Simulation summary

When a (010)-oriented RuGeO4 surface [No. 65] (6.3 Å thick film) is calculated with PBE (remark: doubtful: it includes the strain energy of another functional's geometry), the surface energy is 1.00 J/m².
We ran PET-MAD-S 1.6 (machine-learned potential) on a (010)-oriented α-zirconium monosilicide surface [No. 62] (7.6 Å thick film) and found that its surface energy is 1.98 J/m².
We ran PBE on a (11-20)-oriented ZrWN2 surface [No. 187] (5.5 Å thick film) (remark: doubtful: it includes the strain energy of another functional's geometry) and found that its surface energy is 0.83 J/m².
We ran PET-MAD-S 1.6 (machine-learned potential) on a (001)-oriented BaSnGe2 surface [No. 63] (10.4 Å thick film) and found that its surface energy is 0.30 J/m².
We ran WC on the (001) surface of scheelite-type YAsO4 [I41/a] (11.1 Å film) (remark: doubtful: it includes the strain energy of another functional's geometry) and found that its surface energy is 0.83 J/m².
When the (110) surface of Sc4AlN5 [I4/mmm] (6.7 Å film) is calculated with PET-MAD-S 1.6 (machine-learned potential), the surface energy is 1.33 J/m².
When the (10-10) surface of Cu2GaAlO4 [P-3m1] (10.1 Å film) is calculated with r2SCAN (remark: doubtful: it includes the strain energy of another functional's geometry), the surface energy is 1.01 J/m².
We ran revPBE+D3(BJ) on a (010)-oriented ordered Mg0.5Zn0.5O surface [No. 26] (5.7 Å thick film) (remark: doubtful: it includes the strain energy of another functional's geometry) and found that its surface energy is 1.45 J/m².
When a (001)-oriented HfNi4As2 surface [No. 136] (7.5 Å thick film) is calculated with r²SCAN+rVV10 (remark: doubtful: it includes the strain energy of another functional's geometry), the surface energy is 1.98 J/m².
When a (001)-oriented orthorhombic palladium monosilicide surface (12.2 Å thick film) is calculated with PBEsol, the surface energy is 1.81 J/m².
When a (111)-oriented vacancy-ordered double perovskite Rb2WCl6 surface (5.7 Å thick film) is calculated with PBEsol, the surface energy is 0.08 J/m².
We ran PET-OMat-S (machine-learned potential) on a (0001)-oriented alpha-quartz germanium(IV) oxide surface (9.5 Å thick film) and found that its surface energy is 0.50 J/m².